DFT results

(1 1 0)-oriented As1 Mg2 N3 surface (space group Cmc21) / r2SCAN+rVV10 / surface formation energy 1.9 J m-2
(20-21)-oriented Fe1 Ge1 Sc1 surface (space group P-62m) / r2SCAN / surface formation energy 1.6 J m-2
(1 1 0)-oriented La2 Sb4 Zn1 surface (space group P-4m2) / r2SCAN / surface formation energy 0.7 J m-2
Ta2Ni3Si (space group P63/mmc), (11-23) surface / r2SCAN / surface formation energy 2.8 J m-2